{"compound": "ZnPb₂F₆", "space_group": "I4/mmm", "method": "SevenNet-l3i5 (machine-learned potential)", "remark": "without LO-TO splitting", "top optical phonon [cm-1]": 459}